Relaxed structures from a DFT study of interstitial O near the interface of amorphous HfO2 on amorphous InGa3Zn2O8

They can include metastable forms and reference structures, such as a clean host or a free molecule. Learned potentials proposed many of the starting structures, and made any amorphous part.

A periodic cell (Ga30Hf40In10O161Zn20, charge +2), relaxed in HSE06:
261
Lattice="11 0 0 0 11 0 0 0 25.96" pbc="T T T"
O 6.321 8.386 0.003
Ga 0.868 4.848 0.201
O 0.625 1.328 0.397
Ga 1.817 9.344 0.574
O 4.53 5.739 0.717
O 4.314 10.985 0.652
O 0.572 8.013 0.793
O 10.272 5.827 0.945
O 3.468 8.463 0.911
Zn 4.77 1.89 1.006
In 9.74 2.432 1.107
O 7.705 9.974 1.313
Zn 7.284 0.86 1.708
O 1.839 5.502 1.678
O 7.195 5.857 1.708
Zn 7.092 7.966 1.797
In 9.774 9.825 1.853
O 1.011 10.349 1.941
O 6.232 2.611 2.14
Zn 5.738 4.572 2.132
Ga 4.506 9.775 2.098
Ga 1.397 1.284 2.15
O 3.149 2.017 2.179
Ga 0.515 6.766 2.269
O 9.053 7.798 2.328
O 0.59 3.023 2.392
O 9.333 0.865 2.477
O 8.89 3.713 2.544
Ga 8.903 5.593 2.539
In 3.467 6.767 2.464
Zn 2.634 3.833 2.708
O 5.224 8.075 2.858
O 5.766 0.048 2.987
O 1.715 7.854 3.141
O 4.235 4.915 3.367
O 10.597 5.781 3.544
O 3.325 10.169 3.453
Zn 7.573 2.838 3.64
Zn 4.042 1.001 3.708
Ga 1.5 9.654 3.732
Ga 0.179 4.063 3.89
O 10.289 9.649 3.992
O 1.165 0.746 4.073
O 8.188 6.06 4.283
In 10.082 0.794 4.511
In 9.055 7.958 4.487
Ga 6.745 10.644 4.465
O 1.908 4.274 4.567
Ga 5.45 7.877 4.709
O 7.1 8.881 4.665
O 8.013 0.973 4.931
O 3.473 6.903 4.871
O 10.252 2.959 5.029
O 6.595 3.58 5.07
Ga 3.467 5.063 5.163
O 3.682 1.952 5.277
Ga 7.219 5.198 5.537
O 1.619 9.308 5.586
O 5.894 6.433 5.708
O 5.873 0.218 5.977
In 1.906 1.238 6.016
Zn 5.064 2.91 6.148
Ga 2.767 8.029 6.118
O 4.579 8.688 6.337
O 9.739 7.895 6.441
O 10.802 0.321 6.553
Zn 0.014 9.318 6.677
Ga 7.431 1.102 6.756
Ga 10.453 3.397 6.795
O 4.076 4.531 6.838
Ga 4.743 10.37 7.114
O 1.047 2.624 7.316
O 10.538 5.137 7.293
O 7.941 5.194 7.26
O 3.035 0.007 7.387
Zn 5.67 7.227 7.408
O 6.307 2.328 7.554
O 9.082 2.33 7.552
Ga 9.126 6.614 7.603
O 2.068 7.415 7.701
O 8.294 10.768 7.781
Ga 9.9 0.66 8.172
Zn 0.945 5.89 8.244
O 7.414 7.648 8.214
In 7.686 3.61 8.64
O 5.769 10.401 8.626
O 0.425 9.801 8.655
Ga 4.221 4.668 8.766
Ga 7.452 9.409 8.836
O 4.564 6.642 8.889
Ga 2.211 10.333 8.892
Zn 1.801 2.644 9.007
Zn 5.444 1.557 9.175
O 3.78 2.885 9.173
O 10.211 6.897 9.194
Ga 2.867 7.386 9.434
O 6.031 4.62 9.606
O 2.387 5.455 9.59
O 3.463 9.173 9.581
O 1.973 0.776 9.965
O 9.893 1.012 10.005
O 7.165 2.069 10.047
Ga 10.738 8.674 9.982
O 8.963 9.314 10.11
In 6.317 6.637 10.197
O 8.886 4.153 10.424
O 6.427 8.813 10.462
Ga 9.57 5.869 10.647
O 1.352 7.809 10.591
Ga 4.886 9.903 10.641
O 4.838 0.727 10.799
O 1.141 3.136 10.757
Ga 8.283 0.944 10.957
Zn 0.474 0.451 11.077
In 3.304 1.996 11.224
O 8.153 6.837 11.154
Ga 1.861 4.798 11.369
Zn 7.196 3.505 11.496
Ga 7.959 8.785 11.638
O 3.54 4.013 11.739
O 10.994 5.322 11.668
O 0.132 9.612 11.816
In 10.254 3.148 11.938
O 5.088 6.67 11.889
O 7.664 10.682 12.137
O 4.544 9.407 12.37
O 8.298 2.106 12.45
Ga 1.161 8.044 12.463
Ga 4.727 5.065 12.562
O 10.92 1.293 12.762
O 2.135 6.32 12.84
O 2.748 0.977 12.95
O 6.277 4.162 13.004
Zn 5.695 8.081 13.171
O 7.604 8.243 13.33
O 1.267 3.717 13.355
O 10.612 7.428 13.362
Zn 10.373 10.404 13.381
Zn 3.41 10.233 13.56
O 9.713 4.168 13.762
Hf 0.271 5.539 13.82
Hf 7.354 0.794 13.964
O 2.102 8.627 14.048
Hf 1.429 1.921 14.085
O 4.349 5.235 14.432
Zn 8.94 7.495 14.5
O 8.89 10.653 14.596
O 5.602 2.018 14.664
Hf 3.182 6.924 14.708
Hf 5.806 3.969 15.016
O 4.916 7.949 14.964
O 0.523 10.893 15.054
O 8.379 2.086 15.198
O 6.093 10.655 15.26
O 1.646 5.709 15.385
O 10.069 5.941 15.513
O 3.308 10.519 15.495
O 2.837 2.322 15.567
O 0.074 2.368 15.674
Hf 9.297 3.967 15.703
O 7.422 4.823 15.841
Hf 9.818 0.786 15.973
Hf 4.521 0.973 16.079
O 7.943 8.096 16.069
Hf 1.582 9.502 16.129
Hf 6.126 8.929 16.387
O 2.671 7.707 16.612
O 10.961 8.162 16.686
O 5.307 3.981 17.029
Hf 1.709 3.021 17.142
O 10.885 4.284 17.085
Hf 0.643 6.273 17.06
O 5.435 7.152 17.503
O 9.983 10.426 17.489
O 5.767 1.198 17.623
O 8.913 1.577 17.747
O 8.773 2.995 17.715
Hf 6.589 5.588 17.736
O 8.627 6.178 17.731
Hf 9.094 8.516 17.721
O 4.878 9.674 17.907
O 2.066 10.226 17.856
O 3.27 1.933 18.029
O 2.128 4.806 18.032
O 7.419 9.665 17.967
O 0.537 1.982 18.429
Hf 3.663 8.073 18.443
Hf 5.174 2.82 18.832
O 8.05 6.881 18.872
Hf 10.309 3.778 19.037
O 10.859 5.795 19.03
O 1.675 7.558 19.025
Hf 10.038 0.469 19.244
Hf 6.411 10.963 19.254
Hf 2.717 0.426 19.402
O 6.092 4.672 19.409
O 10.112 8.389 19.527
O 3.864 6.429 19.657
O 6.855 2.065 19.781
O 4.613 0.926 20.014
Hf 1.843 5.663 19.95
O 8.833 4.573 20.129
O 3.251 9.453 20.079
O 0.732 10.832 20.142
O 8.374 10.828 20.154
O 9.827 2.142 20.436
O 0.814 3.904 20.449
O 4.156 3.455 20.477
Hf 9.515 6.497 20.569
Hf 0.919 8.791 20.555
O 6.147 9.768 20.945
O 2.33 1.604 21.111
Hf 7.613 3.262 21.227
Hf 4.745 5.318 21.244
O 0.444 6.821 21.32
O 8.073 7.686 21.328
Hf 0.521 2.232 21.6
O 2.697 5.647 21.777
Hf 8.11 9.632 21.831
Hf 4.374 9.056 21.899
O 10.294 9.465 21.932
Hf 4.192 2.031 22.049
O 6.662 4.914 21.956
O 5.305 7.191 22.015
O 2.29 8.472 22.14
O 9.162 5.683 22.442
O 6.217 2.169 22.465
O 4.207 10.972 22.523
O 8.686 2.844 22.896
O 4.253 3.995 22.929
Hf 7.238 6.676 22.961
Hf 1.66 6.793 23.125
O 0.459 3.438 23.16
O 0.445 0.91 23.252
O 7.227 8.699 23.496
O 8.698 10.745 23.492
Hf 10.677 10.13 23.774
Hf 9.646 4.373 23.903
O 3.161 1.715 24.014
O 0.329 8.197 23.974
O 4.294 8.927 24.015
Hf 7.09 2.198 24.389
O 3.125 6.376 24.43
O 0.324 5.783 24.511
O 5.814 5.972 24.461
O 6.077 0.307 24.648
Hf 3.923 10.86 24.572
Hf 1.271 2.183 24.702
O 8.514 6.507 24.695
Hf 4.149 4.495 24.832
O 1.929 10.284 24.973
O 8.023 3.906 25.056
Hf 7.509 9.974 25.164
O 5.416 2.992 25.393
Hf 10.196 7.344 25.414
Hf 4.66 7.464 25.383
O 10.671 3.493 25.543
O 2.331 3.82 25.48
O 9.611 9.393 25.513
Zn 7.217 5.471 25.815
O 8.203 1.274 25.861

A periodic cell (Ga30Hf40In10O161Zn20, charge +1, net moment 1 μB), relaxed in HSE06:
261
Lattice="11 0 0 0 11 0 0 0 25.96" pbc="T T T"
O 6.328 8.39 0.008
Ga 0.867 4.87 0.199
O 0.631 1.336 0.372
Ga 1.822 9.342 0.566
O 4.519 5.755 0.72
O 4.296 10.994 0.665
O 0.609 7.987 0.78
O 3.471 8.469 0.917
Zn 4.759 1.899 0.997
O 10.271 5.841 0.953
In 9.741 2.438 1.099
O 7.704 9.973 1.33
Zn 7.28 0.86 1.721
O 1.833 5.498 1.692
O 7.191 5.864 1.712
Zn 7.092 7.969 1.798
In 9.772 9.835 1.857
O 1.009 10.347 1.932
Ga 1.391 1.282 2.128
O 6.223 2.612 2.144
Zn 5.728 4.577 2.11
Ga 4.502 9.775 2.098
O 3.141 2.019 2.175
Ga 0.511 6.767 2.274
O 9.059 7.798 2.334
O 0.58 3.013 2.391
O 9.338 0.873 2.484
O 8.892 3.719 2.542
Ga 8.904 5.599 2.533
In 3.463 6.766 2.455
Zn 2.622 3.833 2.697
O 5.22 8.075 2.859
O 5.764 0.048 2.992
O 1.71 7.856 3.145
O 4.231 4.905 3.359
O 3.325 10.171 3.457
Zn 7.569 2.852 3.631
O 10.595 5.779 3.552
Zn 4.042 1.006 3.697
Ga 1.5 9.658 3.73
Ga 0.167 4.056 3.887
O 10.284 9.647 3.996
O 1.165 0.742 4.067
O 8.186 6.054 4.284
In 10.081 0.792 4.514
In 9.049 7.953 4.489
Ga 6.74 10.639 4.471
O 1.899 4.255 4.562
Ga 5.445 7.87 4.704
O 7.096 8.876 4.667
O 8.014 0.956 4.942
O 3.468 6.886 4.864
O 10.237 2.955 5.027
O 6.604 3.571 5.079
Ga 3.462 5.043 5.148
O 3.692 1.957 5.266
Ga 7.221 5.192 5.543
O 1.608 9.294 5.581
O 5.9 6.432 5.706
O 5.87 0.209 5.986
In 1.912 1.249 6.001
Ga 2.751 8.009 6.107
Zn 5.077 2.897 6.156
O 4.564 8.68 6.321
O 9.717 7.887 6.449
O 10.802 0.317 6.553
Zn 0.002 9.308 6.666
Ga 7.439 1.078 6.765
Ga 10.442 3.382 6.796
O 4.079 4.519 6.817
Ga 4.731 10.356 7.113
O 1.054 2.636 7.294
O 10.534 5.127 7.283
O 7.946 5.173 7.261
O 3.025 0.006 7.365
Zn 5.647 7.229 7.398
O 6.32 2.307 7.564
O 9.087 2.308 7.567
Ga 9.132 6.586 7.605
O 2.041 7.399 7.684
O 8.296 10.739 7.786
Ga 9.905 0.623 8.186
O 7.392 7.618 8.24
Zn 0.931 5.871 8.251
O 0.392 9.79 8.646
O 5.768 10.351 8.618
In 7.696 3.591 8.664
Ga 4.218 4.664 8.742
O 4.543 6.639 8.865
Ga 7.451 9.389 8.857
Ga 2.181 10.329 8.861
Zn 1.785 2.651 8.997
O 3.774 2.878 9.144
Zn 5.462 1.565 9.178
O 10.184 6.877 9.208
Ga 2.85 7.374 9.42
O 6.021 4.617 9.539
O 3.443 9.164 9.512
O 2.37 5.445 9.573
O 1.954 0.769 9.937
O 9.895 0.975 10.013
Ga 10.722 8.667 9.995
O 7.181 2.048 10.086
In 6.35 6.619 10.141
O 8.939 9.294 10.127
O 8.855 4.157 10.443
O 6.417 8.804 10.492
O 1.343 7.795 10.58
Ga 4.855 9.884 10.589
O 1.105 3.14 10.728
Ga 9.544 5.862 10.678
O 4.829 0.701 10.751
Ga 8.307 0.921 10.995
Zn 0.484 0.443 11.09
In 3.303 1.976 11.185
O 8.14 6.848 11.209
Ga 1.828 4.794 11.351
Zn 7.25 3.47 11.554
O 3.49 3.985 11.707
O 10.972 5.311 11.678
Ga 7.937 8.796 11.69
O 5.061 6.595 11.778
O 0.111 9.578 11.798
In 10.293 3.132 12.025
O 7.713 10.669 12.196
O 4.431 9.337 12.283
O 8.369 2.084 12.493
Ga 4.713 5.009 12.503
Ga 1.136 8.025 12.468
O 0.002 1.283 12.774
O 2.085 6.301 12.813
O 2.83 0.944 12.906
O 6.203 4.064 12.973
Zn 5.617 8.014 12.998
O 1.221 3.672 13.354
O 10.578 7.393 13.383
O 7.508 8.242 13.396
Zn 10.429 10.405 13.397
Zn 3.427 10.206 13.567
O 9.662 4.209 13.792
Hf 0.229 5.489 13.841
O 2.097 8.598 14.045
Hf 7.489 0.812 14.07
Hf 1.567 1.885 14.107
O 4.288 5.226 14.346
Zn 8.924 7.472 14.467
Hf 3.116 6.881 14.668
O 8.985 10.645 14.658
O 5.805 2.013 14.78
O 4.891 7.876 14.811
O 0.618 10.782 14.928
Hf 5.726 4.011 15.036
O 8.566 2.087 15.33
O 1.661 5.597 15.327
O 6.19 10.597 15.253
O 3.081 2.394 15.498
O 3.368 10.565 15.481
O 7.326 5.045 15.58
O 10.082 5.935 15.622
O 0.466 2.119 15.803
Hf 9.137 4.055 15.799
Hf 9.996 0.729 16.096
Hf 4.677 0.954 16.148
Hf 6.163 8.718 16.098
O 8.009 7.975 16.151
Hf 1.653 9.529 16.184
O 2.69 7.652 16.575
O 0.059 8.072 16.705
O 5.416 3.977 17.04
O 10.972 4.082 17.046
Hf 0.728 6.123 17.039
Hf 1.869 2.966 17.132
O 5.478 7.165 17.437
O 9.08 10.302 17.514
O 0.191 10.583 17.469
O 5.972 1.209 17.715
O 8.444 4.242 17.704
Hf 9.341 8.308 17.7
O 5.039 9.719 17.672
Hf 6.84 5.612 17.788
O 9.617 1.787 17.869
O 3.561 1.901 17.902
O 2.569 10.041 17.887
O 2.174 4.838 17.997
O 6.44 9.577 18.085
Hf 3.683 8.037 18.439
O 1.167 1.807 18.598
O 8.242 6.849 18.66
Hf 5.278 2.909 18.81
Hf 10.07 3.587 18.881
O 10.746 5.815 18.865
O 1.692 7.563 19.038
Hf 10.134 0.325 19.168
Hf 2.718 0.534 19.331
O 6.086 4.809 19.424
Hf 6.462 0.18 19.486
O 10.147 8.506 19.541
O 3.828 6.396 19.628
O 6.951 2.193 19.845
Hf 1.765 5.64 19.917
O 4.657 0.997 20.07
O 3.539 9.374 20.067
O 0.895 10.732 20.12
O 8.39 10.788 20.118
O 8.881 4.484 20.241
O 0.697 3.928 20.307
O 9.958 1.974 20.407
Hf 9.457 6.456 20.448
O 4.206 3.475 20.454
Hf 0.942 8.77 20.583
O 6.226 9.894 21.121
O 2.374 1.645 21.152
Hf 4.713 5.356 21.198
O 0.383 6.782 21.277
O 8.109 7.701 21.324
Hf 7.601 3.352 21.359
Hf 0.566 2.314 21.538
O 2.647 5.62 21.735
Hf 4.436 9.089 21.893
O 10.353 9.52 21.946
Hf 8.187 9.638 21.854
O 6.602 4.947 21.998
O 5.326 7.22 21.993
Hf 4.191 2.059 22.061
O 2.306 8.45 22.132
O 9.096 5.663 22.427
O 4.19 0.005 22.55
O 6.218 2.182 22.525
O 4.221 4.016 22.921
O 8.694 2.838 22.96
Hf 7.257 6.699 22.952
O 0.447 3.498 23.137
Hf 1.649 6.781 23.095
O 0.466 0.957 23.238
O 7.294 8.699 23.525
O 8.741 10.755 23.53
Hf 10.733 10.173 23.791
Hf 9.643 4.415 23.915
O 0.323 8.202 23.957
O 4.304 8.948 24.038
O 3.166 1.745 24.06
Hf 7.094 2.207 24.431
O 3.127 6.392 24.401
O 0.324 5.802 24.515
O 5.817 5.991 24.466
Hf 3.917 10.877 24.575
O 6.087 0.311 24.686
Hf 1.26 2.225 24.674
O 8.538 6.494 24.7
Hf 4.144 4.512 24.817
O 1.914 10.274 24.959
O 8.03 3.913 25.096
Hf 7.53 9.983 25.174
O 5.415 3.017 25.41
Hf 10.206 7.369 25.411
Hf 4.663 7.48 25.373
O 10.675 3.513 25.547
O 2.328 3.858 25.477
O 9.646 9.415 25.552
Zn 7.214 5.49 25.813
O 8.212 1.272 25.892

A periodic cell (Ga30Hf40In10O161Zn20), relaxed in HSE06:
261
Lattice="11 0 0 0 11 0 0 0 25.96" pbc="T T T"
O 6.288 8.361 0.003
Ga 0.836 4.853 0.187
O 0.617 1.329 0.383
Ga 1.789 9.335 0.563
O 4.487 5.742 0.732
O 4.263 10.987 0.67
O 0.55 8.001 0.79
O 3.438 8.457 0.92
Zn 4.732 1.892 0.997
O 10.235 5.826 0.954
In 9.724 2.427 1.11
O 7.666 9.963 1.312
Zn 7.252 0.85 1.696
O 1.802 5.491 1.678
O 7.165 5.849 1.706
Zn 7.061 7.96 1.79
In 9.742 9.823 1.837
O 0.995 10.344 1.937
Ga 1.377 1.275 2.134
O 6.196 2.609 2.142
Zn 5.691 4.573 2.096
Ga 4.474 9.769 2.099
O 3.123 2.018 2.186
Ga 0.485 6.761 2.264
O 9.021 7.794 2.331
O 0.561 3.008 2.398
O 9.317 0.855 2.48
Ga 8.877 5.593 2.529
In 3.439 6.76 2.457
O 8.873 3.711 2.553
Zn 2.598 3.834 2.702
O 5.198 8.072 2.862
O 5.74 0.046 2.986
O 1.688 7.843 3.143
O 4.205 4.907 3.368
O 10.57 5.781 3.549
O 3.304 10.164 3.466
Zn 7.533 2.849 3.629
Zn 4.022 1.001 3.708
Ga 1.475 9.647 3.729
Ga 0.143 4.059 3.887
O 10.269 9.642 3.982
O 1.148 0.74 4.071
O 8.162 6.057 4.28
In 10.066 0.79 4.508
In 9.034 7.953 4.486
Ga 6.727 10.644 4.459
O 1.875 4.27 4.563
Ga 5.428 7.873 4.708
O 7.08 8.881 4.668
O 7.999 0.966 4.93
O 3.452 6.895 4.874
O 10.227 2.957 5.034
O 6.578 3.577 5.081
Ga 3.437 5.053 5.158
O 3.665 1.96 5.276
Ga 7.205 5.196 5.545
O 1.59 9.292 5.581
O 5.886 6.438 5.715
O 5.848 0.233 5.962
In 1.888 1.236 6.012
Ga 2.744 8.021 6.121
Zn 5.047 2.91 6.166
O 4.558 8.689 6.322
O 9.714 7.895 6.441
O 10.788 0.32 6.551
Zn 10.998 9.312 6.69
Ga 7.419 1.095 6.753
Ga 10.439 3.401 6.799
O 4.055 4.533 6.829
Ga 4.728 10.37 7.101
O 1.039 2.631 7.302
O 10.539 5.144 7.289
O 7.945 5.187 7.257
Zn 5.653 7.238 7.41
O 3.016 10.995 7.367
O 6.309 2.325 7.559
O 9.073 2.333 7.56
Ga 9.12 6.609 7.611
O 2.043 7.422 7.704
O 8.289 10.758 7.763
Ga 9.886 0.656 8.176
O 7.395 7.645 8.228
Zn 0.924 5.891 8.283
O 5.774 10.394 8.59
In 7.682 3.613 8.667
O 0.412 9.798 8.652
Ga 4.203 4.682 8.766
Ga 7.441 9.415 8.847
O 4.543 6.665 8.88
Ga 2.198 10.338 8.887
Zn 1.788 2.671 8.999
O 3.777 2.887 9.147
Zn 5.471 1.543 9.169
O 10.192 6.899 9.201
Ga 2.849 7.391 9.444
O 6.012 4.648 9.547
O 2.378 5.462 9.59
O 3.454 9.181 9.569
O 1.966 0.792 9.94
O 9.884 0.993 9.999
Ga 10.729 8.691 10.006
O 7.174 2.068 10.082
O 8.944 9.316 10.109
In 6.321 6.65 10.183
O 8.857 4.176 10.433
O 6.417 8.846 10.479
O 1.342 7.811 10.592
O 1.106 3.168 10.719
Ga 9.545 5.883 10.672
Ga 4.852 9.896 10.668
O 4.831 0.714 10.754
Ga 8.308 0.959 11.01
Zn 0.478 0.476 11.071
In 3.321 2.008 11.19
O 8.138 6.871 11.172
Ga 1.827 4.798 11.401
Zn 7.231 3.49 11.551
O 3.522 4.027 11.703
O 10.968 5.352 11.683
Ga 7.948 8.825 11.669
O 5.06 6.691 11.838
O 0.119 9.605 11.799
In 10.275 3.182 12.026
O 7.723 10.695 12.199
O 4.494 9.402 12.38
O 8.353 2.124 12.496
Ga 4.692 5.093 12.534
Ga 1.148 8.043 12.486
O 10.985 1.326 12.736
O 2.104 6.33 12.834
O 2.832 0.968 12.902
O 6.216 4.164 12.95
Zn 5.666 8.079 13.139
O 1.242 3.726 13.297
O 10.592 7.422 13.41
O 7.568 8.258 13.357
Zn 10.456 10.445 13.399
Zn 3.407 10.229 13.635
O 9.686 4.242 13.802
Hf 0.255 5.529 13.865
O 2.103 8.636 14.05
Hf 7.478 0.799 14.105
Hf 1.548 1.917 14.076
O 4.333 5.302 14.387
Zn 8.92 7.5 14.493
O 5.777 2.051 14.692
Hf 3.153 6.968 14.731
O 9.032 10.673 14.671
O 4.907 7.985 14.937
O 0.708 10.922 14.885
Hf 5.788 4.05 15.005
O 8.512 2.112 15.333
O 6.183 10.626 15.295
O 1.694 5.631 15.356
O 3.023 2.438 15.456
O 7.386 5.039 15.597
O 10.118 5.938 15.648
O 3.361 10.602 15.551
O 0.351 2.306 15.707
Hf 9.2 4.037 15.814
Hf 10.058 0.796 16.073
Hf 4.639 1.039 16.083
O 7.969 7.918 16.152
Hf 1.57 9.617 16.277
Hf 6.154 8.795 16.357
O 2.67 7.704 16.618
O 0.028 8.102 16.697
O 5.452 3.932 17.009
Hf 1.858 3.068 17.1
O 10.986 4.131 17.128
Hf 0.751 6.2 17.063
O 0.102 10.638 17.361
O 5.503 7.09 17.458
O 8.815 10.237 17.515
O 5.918 1.167 17.648
O 8.466 4.19 17.717
Hf 9.287 8.229 17.736
O 3.537 1.949 17.845
Hf 6.848 5.554 17.779
O 9.578 1.707 17.874
O 7.505 9.777 17.869
O 2.555 10.046 17.948
O 2.192 4.888 18.023
O 5.189 9.545 18.064
Hf 3.706 8.105 18.462
O 1.16 1.952 18.572
O 8.234 6.794 18.732
Hf 5.273 2.844 18.793
Hf 10.069 3.469 18.877
O 10.713 5.925 18.87
O 1.666 7.568 19.029
Hf 10.086 0.162 19.166
Hf 2.662 0.599 19.282
Hf 6.356 10.973 19.325
O 6.088 4.738 19.416
O 10.188 8.83 19.431
O 3.821 6.432 19.667
O 6.878 2.078 19.829
Hf 1.733 5.663 19.921
O 4.588 0.933 20.006
O 0.881 10.806 20.13
O 8.297 10.783 20.128
O 3.303 9.341 20.179
O 0.626 3.956 20.334
O 8.886 4.386 20.273
O 9.959 1.877 20.381
O 4.211 3.436 20.449
Hf 9.439 6.335 20.49
Hf 1.023 8.822 20.553
O 6.144 9.763 21.021
O 2.351 1.663 21.153
Hf 4.69 5.33 21.179
Hf 7.526 3.265 21.313
O 0.352 6.836 21.256
O 8.139 7.667 21.326
Hf 0.53 2.277 21.517
O 2.607 5.606 21.74
Hf 8.138 9.62 21.807
Hf 4.379 9.054 21.907
O 10.316 9.533 21.921
Hf 4.167 2.024 22.038
O 6.594 4.921 21.97
O 5.287 7.179 22.017
O 2.254 8.448 22.224
O 6.181 2.151 22.537
O 9.088 5.643 22.463
O 4.195 10.981 22.553
O 8.652 2.796 22.93
O 4.19 3.987 22.909
Hf 7.212 6.684 22.942
O 0.413 3.457 23.136
Hf 1.593 6.767 23.093
O 0.433 0.933 23.235
O 7.194 8.697 23.479
O 8.682 10.722 23.51
Hf 10.674 10.15 23.758
Hf 9.627 4.344 23.884
O 0.257 8.182 23.957
O 4.271 8.932 24.05
O 3.14 1.721 24.052
Hf 7.068 2.196 24.428
O 3.078 6.371 24.408
O 0.274 5.78 24.517
O 5.769 5.96 24.465
Hf 3.893 10.862 24.578
O 6.063 0.301 24.708
Hf 1.237 2.191 24.669
O 8.454 6.565 24.71
Hf 4.11 4.491 24.795
O 1.895 10.266 24.962
O 7.996 3.919 25.06
Hf 7.485 9.937 25.145
O 5.385 3.006 25.41
Hf 10.154 7.35 25.409
Hf 4.618 7.453 25.37
O 10.645 3.49 25.547
O 2.296 3.836 25.467
O 9.594 9.405 25.542
Zn 7.186 5.489 25.801
O 8.199 1.296 25.895
